Simulation summary

Ta on the Cu site in chalcopyrite CuBSe$_{2}$ (1 of 8 replaced) was studied in PET-OMat-S (machine-learned potential), where its substitution energy E$_{sub}$ equals 3.92 eV.